formula & symmetry & system & method & remark & result \\
\hline
Nb2C & P-3m1 & - & PBEsol & - & atomic volume 14 Å³/atom \\
orthorhombic manganese phosphide(001) & No. 62 & 5.8 Å film & PBE & - & E$_{vac}$ − E$_{F}$ 5.0 eV \\
LiAuI$_{4}$ & No. 14 & 2D sheet, 1 layer & r²SCAN+D3(BJ) & - & enthalpy of formation -0.7 eV atom⁻¹ \\
NbMoSe$_{4}$ & No. 51 & - & LDA & doubtful: it includes the strain energy of another functional's geometry & enthalpy of formation -0.8 eV atom⁻¹ \\